Calculated properties

orthorhombic BaCu2P4 (Fddd) was studied in DFT (r2SCAN), where its bulk modulus B0 equals 81 GPa.